Calculated properties

HSE12s run on Zr2BTe in #194, neutral vacancy on the tellurium sublattice (V_Te), simulation box of 32 atoms finished: DOS near EF (about ±0.4 eV) = 0.432 states/eV per atom
r2SCAN+D3(BJ)-ATM run on PdPt3P2Te6 in #12 finished: V/N = 23.0 A^3/atom
HSE06 run on YVO4 in I41/amd finished: calculated band-gap energy = 4.56 eV [observed: optical gap = 4.0 eV (absorption edge, approximate)]
MACE-MPA-0 (machine-learned potential) run on CoNi3 in #187, neutral vacancy on the nickel sublattice (V_Ni) (next to 12 Ni), 36-atom cell, Ni-rich growth conditions finished: formation enthalpy = 1.53 eV
PBEsol run on MnGaB in #65, (110) face, 5.5-Å-thick slab finished: surface energy σ = 2.23 J m-2
PET-MAD-S 1.6+D3(BJ) (machine-learned potential) run on HfSn4SSe9 in Cm finished: incompressibility = 34 GPa
PBEsol run on LaAg3Zn2 in P6/mmm, neutral La vacancy, 36-atom cell finished: DOS near EF (about ±0.4 eV) = 0.541 states/eV per atom
MS1 run on orthorhombic CaTiO3 in #62, yttrium on the calcium site (Y_Ca), 1/8 substitution (remark: doubtful: it includes the strain energy of another functional's geometry) finished: substitution energy = -0.84 eV
r2SCAN run on MgGeAs2 in #122, copper on the magnesium site (Cu_Mg), 1/8 substitution finished: length of lattice vector a = 5.937 Å, cell parameter along the c axis = 11.00 Å, avg. dopant–NN distance (4 neighbors) = 2.432 Å, volume change per atom = -1.703 %
MACE-MPA-0 (machine-learned potential) run on Ga3B2NP4 in R3m finished: incompressibility = 83 GPa
r2SCAN+rVV10 run on Rb2NiF5 in #123, cesium on the rubidium site (Cs_Rb), 1/8 substitution finished: substitution energy = 0.04 eV
PBEsol run on Ca6ZnAl in #12 finished: DOS near EF (about ±0.4 eV) = 0.868 states/eV per atom
r2SCAN+SOC run on Ti5Te8 in #12, neutral vacancy on the tellurium sublattice (V_Te) (site 2 of 3), 26-atom cell, Te-rich growth conditions (remark: doubtful: it includes the strain energy of another functional's geometry) finished: formation enthalpy = 2.76 eV
HSE06 run on Ta4Ir5 in #139, palladium on the iridium site (Pd_Ir) (next to 6 Ir and 6 Ta), 1/15 substitution finished: DOS near EF (about ±0.4 eV) = 0.509 states/eV per atom
PBEsol run on wurtz-stannite Ag2CdGeS4, gallium on the silver site (Ga_Ag), 1/8 substitution finished: substitution energy = 0.45 eV
r2SCAN run on WAlGe in I4mm finished: DOS near EF (about ±0.4 eV) = 0.419 states/eV per atom, mixing enthalpy with respect to I4/mmm WGe2 and I4/mmm WAl2 = -97.32 meV atom⁻¹
PBEsol run on MoRu2Ni2 in #107 (remark: without LO-TO splitting) finished: maximum zone-center phonon frequency (no LO-TO splitting) = 254 cm^-1
r2SCAN run on V5Mo3 in #123, (110) face, 4.3-Å-thick slab finished: mean nearest-neighbour distance = 2.434 Å, z_max − z_min of the slab's atomic positions = 2.187 Å, minimum interatomic distance = 2.408 Å
LDA run on HgZn2Te3 in #6, antimony on the zinc site (Sb_Zn) (site 4 of 4), 1/8 substitution (remark: doubtful: it includes the strain energy of another functional's geometry) finished: substitution energy = 2.36 eV
HSE06 run on Mn2Ge in #194, (10-10) face, 3.6-Å-thick slab finished: DOS near EF (about ±0.2 eV) = 0.326 states/eV per atom, spin polarization near the Fermi level = 31.95 %, max. atomic spin moment ms = 4.157 Bohr magnetons
LDA run on Na6MgSn2 in #12, (010) face, 10.9-Å-thick slab finished: DOS near EF (about ±0.2 eV) = 0.196 states/eV per atom
PET-OMat-S (machine-learned potential) run on YIr3 in #12, neutral hydrogen at an interstitial site (H_i), 36-atom cell, Y-rich growth conditions finished: formation enthalpy = 0.36 eV
HSE06 run on La3IrPt in C2/m, (110) surface, 8.2 Å film finished: E_vac − EF = 2.81 eV
PET-OMAD-S (machine-learned potential) run on Cs2TeCl4Br2 in I4/mmm, (100) surface, 7.5 Å film finished: surface energy σ = 0.07 J m-2
PET-MAD-S 1.6 (machine-learned potential) run on YNbO4 in I41/amd finished: Voigt–Reuss–Hill shear modulus = 45.45 GPa, Hill-averaged Young's modulus = 122.3 GPa, elastic stiffness constant C11 = 232.7 GPa, elastic stiffness constant C12 = 70.44 GPa, elastic stiffness constant C13 = 78.22 GPa, elastic stiffness constant C33 = 268.9 GPa
LDA run on HfTiN2 in #164, (10-10) face, 3.6-Å-thick slab finished: calculated band-gap energy = 0.00 eV
LDA run on K2MgC2O6 in #166 finished: calculated widest gap in the density of states around EF = 3.979 eV, calculated highest occupied to lowest unoccupied eigenvalue gap = 3.979 eV
HSE12s run on TaW4Mo4 in #139, (100) face, 9.5-Å-thick slab finished: calculated band-gap energy = 0.00 eV
r2SCAN run on Ca2Cu4ZnGe3 in #115, aluminum on the zinc site (Al_Zn), 1/4 substitution finished: DOS near EF (about ±0.4 eV) = 0.369 states/eV per atom
r2SCAN run on Pd5Te in Cmmm finished: DOS near EF (about ±0.4 eV) = 0.751 states/eV per atom
LDA run on Au2Cu13 in #2, mercury on the gold site (Hg_Au), 1/4 substitution finished: DOS near EF (about ±0.4 eV) = 0.286 states/eV per atom
LDA run on Cs2NiH4 in I4/mmm, (100) surface, 6.1 Å film finished: surface energy σ = 0.25 J m-2